DFT (PBEsol) predicts that orthorhombic Sn2SbNbO6 [Pmm2] has a N(E) within ~0.2 eV of E_F of 0.238 states/eV per atom.

r2SCAN meta-GGA gives Ni2SO [P4/mmm] (remark: doubtful: it includes the strain energy of another functional's geometry) an E_f of -0.4 eV per atom.

DFT (PBE) gives monoclinic Ag2As2S3Te3 [Cm] (-0.5% biaxial strain in the (001) plane) a calculated electronic band gap of 0.0 eV.

PBE+D3(BJ) predicts that cubic AgInSn [F-43m] has a N(E) within ~0.2 eV of E_F of 0.312 states/eV per atom and an average Fermi velocity of 9.680 10⁵ m/s.

DFT (PBEsol) predicts that Li3Zn [Fm-3m] has a volumetric mass density of 2.256 g/cm3, a mean NN distance of 2.741 angstrom, a cell parameter a of 6.331 angstrom and an average nearest-neighbor distance at the 8-coordinate Zn site of 2.741 angstrom.

DFT-LDA predicts that monoclinic ZnN2H4Te [P21] has a calculated electronic band gap of 2.1 eV.

MACE-MPA-0 (machine-learned potential) gives tetragonal HfSiS [P4/nmm] (-1% biaxial strain in the (001) plane) a strain energy of 3.475 meV per atom and a ⟨σ_∥⟩ (tension positive) of -3.401 GPa.

PW91 predicts that BaSrZr2O6 [P4/mmm] (P4/mmm order with 33% unlike pairs) (remark: doubtful: it includes the strain energy of another functional's geometry) has a configurational energy (Imm2 ordering taken as zero) of 9.420 meV per atom.

SevenNet-0 (machine-learned potential) gives rutile stannic oxide [P42/mnm] a lowest optical-branch frequency at the BZ center (negative for an imaginary mode) of 109.4 cm^-1.

DFT (PBE) predicts that PtNiGe2 [Pmc21] (+2.4% biaxial strain in the (001) plane) has a maximum first-shell bond length around germanium of 2.997 angstrom and a strain perpendicular to the (001) plane of -2.457 %.

PET-OMAD-S (machine-learned potential) predicts that cubic LuAg2In [Fm-3m] has an average volume per atom of 20 Å^3/atom.

DFT (PBE) predicts that orthorhombic Ta2WMo2 [Fmmm] (-1.5% biaxial strain in the (001) plane) has a calculated electronic band gap of 0.0 eV.